| crystal | functional | shortest adsorbate-to-substrate C–Ti bond distance [Å] | adsorbate C–O bond length [Å] |
|---|---|---|---|
| CO* on Si-terminated C54-TiSi₂(111) | rev-vdW-DF2 | 2.06 | 1.16 |